Simulation summary

harmonic transition-state theory on optB88-vdW//rev-vdW-DF2 gives the conversion of adsorbed CH₂CH and adsorbed oxygen into adsorbed C₂H₂ and adsorbed OH on Ir(211) (remark: the same calculation in rev-vdW-DF2 missed its lab check on barriers) a log10 of the forward rate coefficient in s⁻¹ per surface site at 200 °C, for unit coverages of the reactants of -7.0, a log10 of the forward rate coefficient in s⁻¹ per surface site at 300 °C, for unit coverages of the reactants of -3.6, a log10 of the forward rate coefficient in s⁻¹ per surface site at 400 °C, for unit coverages of the reactants of -1.2 and a log10(k_rev/s⁻¹) at 300 °C, per site at unit coverages of -3.4.